Compound & Case & Theory & Remark & Result \\
\hline
α-cristobalite SiO$_2$(101) surface with 4.9 single silanol groups per nm² & band of the O-H stretch of hydrogen-bonded OH bonded to Si and Zr (one mode per cell) at the reacting site after the step O-SiMe3* + ZrCl4 → O-ZrCl3* + SiMe3Cl (earlier: SiMe3(NMe2) binds at O-H and loses NMe2 as HNMe2), computational cell 1.6 nm² in area & PBEsol & the product may have lower forms & avg. bond length (stretching bonds) 0.996 Å \\
β-Si$_3$N$_4$(0001) with surface densities of 6.0 nm⁻² for NH$_2$ and 6.0 nm⁻² for NH & band of the Hf-N stretch of NH2 bonded to Hf (one mode per cell) at the reacting site after the step N-Hf(NH2)(NMe2)2* + NH3 → N-Hf(NH2)2(NMe2)* + HNMe2 (earlier: Hf(NMe2)4 binds at N-H and loses NMe2 as HNMe2, then NH3 replaces the grafted group's NMe2 with NH2, releasing HNMe2), computational cell 1.5 nm² in area & r2SCAN+rVV10 & the product may have lower forms & avg. bond length (stretching bonds) 2.106 Å; Cartesian IFC between the bonded atoms in the bond direction 12.9 eV/Å² \\